Calculations on a C atom (bonded to 3 H and C; one of 8 alike) of intact adsorbed Hf(NEt2)4 on a-SiO2 with F coverage of 4.1 nm⁻² (surface coverage 0.69 nm⁻²) with r2SCAN ΔSCF on r2SCAN+rVV10 geometries (remark: not checked against measurements; one small patch, and a learned potential made the glass; the surface is metastable, as it has a lower form) yield a core-level C 1s binding-energy shift (relative to C bonded to 3 H and C in gaseous Hf(NEt2)4) of 0.41 eV, an initial-state part of the C 1s shift (relative to C bonded to 3 H and C in gaseous Hf(NEt2)4) of 0.97 eV and a final-state (screening) part of the C 1s shift (relative to C bonded to 3 H and C in gaseous Hf(NEt2)4) of -0.56 eV.
With r2SCAN ΔSCF on r2SCAN+rVV10 geometries, we obtain for a C atom (in CH3Cl2Si; bonded to 3 H and Si) of reacted SiMeCl3 (split into CH3Cl2Si (on O) and Cl (on Hf)) on amorphous HfO2 with 6.7 OH per nm² (coverage 0.84 per nm²) (remark: not checked against measurements; one small patch, and a learned potential made the glass; other products may be lower) a core-level C 1s binding-energy shift (relative to C bonded to 3 H and Si in gaseous SiMeCl3) of -1.87 eV, an initial-state part of the C 1s shift (relative to C bonded to 3 H and Si in gaseous SiMeCl3) of -0.72 eV and a final-state (screening) part of the C 1s shift (relative to C bonded to 3 H and Si in gaseous SiMeCl3) of -1.15 eV.
With HSE06 ΔSCF on r2SCAN+rVV10 geometries, we obtain for a C atom (bonded to N and 3 C; one of 2 alike) of intact adsorbed W(NtBu)2(NMe2)2 on amorphous Al2O3 surface at a coverage of 7.2 OH per nm² (surface coverage 0.45 nm⁻²) (remark: not checked against measurements; one small patch, and a learned potential made the glass; the surface is metastable, as it has a lower form; at best metastable, as a reacted form is lower) a core-level C 1s binding-energy shift (relative to C bonded to N and 3 C in gaseous W(NtBu)2(NMe2)2) of 0.10 eV.
With r2SCAN ΔSCF on r2SCAN+rVV10 geometries, we obtain for a C atom (in C5H4F3O2, which has no bond to the surface; bonded to H and 2 C) of reacted trifluoroacetylacetone (enol) (split into C5H4F3O2 (with no bond to the surface) and H (on N)) on β-Si3N4(0001) with 6.0 NH2 and 6.0 NH per nm² (coverage 0.67 per nm²) (remark: not checked against measurements; other products may be lower) a core-level C 1s binding-energy shift (relative to C bonded to H and 2 C in gaseous Htfac) of -2.85 eV, an initial-state part of the C 1s shift (relative to C bonded to H and 2 C in gaseous Htfac) of -1.80 eV and a final-state (screening) part of the C 1s shift (relative to C bonded to H and 2 C in gaseous Htfac) of -1.05 eV.
Calculations on a C atom (bonded to 2 H, N and C, and to Zr of the surface) of intact adsorbed Zr(NEtMe)4 on bare m-ZrO2(-111) surface (surface coverage 0.75 nm⁻²) with HSE06 ΔSCF on r2SCAN+rVV10 geometries (remark: not checked against measurements) yield a ΔE_B(C 1s) relative to gas-phase tetrakis(ethylmethylamino)zirconium (C bonded to 2 H, N and C) of -0.03 eV.